First-principles data

AlN [Fm-3m], -3% uniaxial strain along [110] by SCAN+rVV10 => me* 0.36 m_e